{"compound": "Ag8Cs2Na2O20Rb3V5 (100) surface", "space_group": "C2, No. 5", "system": "against: CdTe", "method": "r2SCAN+rVV10", "ionisation potential from a semi-local functional [eV]": 5.40, "semilocal electron affinity χ = E_vac − EC [eV]": 3.40}
{"compound": "As4Li3O12 (001) surface", "space_group": "P-1, No. 2", "method": "r2SCAN+rVV10", "ionisation potential from a semi-local functional [eV]": 9.41, "semilocal electron affinity χ = E_vac − EC [eV]": 8.56}
{"compound": "Ba2STe (10-14) surface", "space_group": "R-3m, No. 166", "method": "r2SCAN+rVV10", "ionisation potential from a semi-local functional [eV]": 4.35, "semilocal electron affinity χ = E_vac − EC [eV]": 2.48}
{"compound": "AuCs3I2 (10-12) surface", "space_group": "P-3m1, No. 164", "system": "against: Si", "method": "r2SCAN+rVV10", "ionisation potential from a semi-local functional [eV]": 4.90, "semilocal electron affinity χ = E_vac − EC [eV]": 1.32}
{"compound": "disodium dichromate (11-20) surface", "space_group": "P-3, No. 147", "method": "r2SCAN+rVV10", "remark": "the crystal distorts in a learned potential", "ionisation potential from a semi-local functional [eV]": 7.26, "semilocal electron affinity χ = E_vac − EC [eV]": 5.50}
{"compound": "Ca2HfGeO6", "space_group": "P21/c", "system": "(001) surface, against: GaAs", "method": "r2SCAN meta-GGA", "remark": "from the mean of two faces 1.8 eV apart; about 1.4 eV more on a face of like energy", "ionisation potential from a semi-local functional [eV]": 5.74, "semilocal electron affinity χ = E_vac − EC [eV]": 0.60}
{"compound": "CsYTiNbO6F", "space_group": "P21", "system": "(001) surface", "method": "r2SCAN meta-GGA", "ionisation potential from a semi-local functional [eV]": 4.47, "semilocal electron affinity χ = E_vac − EC [eV]": 0.81}
{"compound": "AcNaOTe (001) surface", "space_group": "P4/nmm, No. 129", "method": "r2SCAN+rVV10", "ionisation potential from a semi-local functional [eV]": 3.74, "semilocal electron affinity χ = E_vac − EC [eV]": 0.94}